Simulation summary

formula, symmetry, system, theory, remark, "(dE_f/dε_∥)_min over orientations, (001) biaxial strain, tension positive, q = +1, EF = E_VBM [meV/%]", "biaxial strain coefficient of the defect formation energy ((001) plane, tensile positive), highest value over all orientations, charge state +1, Fermi energy at the valence-band edge [meV/%]", "strain derivative of the defect formation energy for uniaxial stress along [110] (tensile strain positive), charge state +1, EF at the VBM, minimum over defect orientations [meV/%]", "maximum strain derivative of the defect formation energy over orientations, uniaxial tension along [110], charge state +1, Fermi level at the VBM [meV/%]"
MgO, Fm-3m, "Ga on Mg's site next to a vacancy of Mg, in its lowest form at each charge", HSE06, the supercell may bias an open shell's anisotropy; not checked against measurements, -38, 0, -24, 0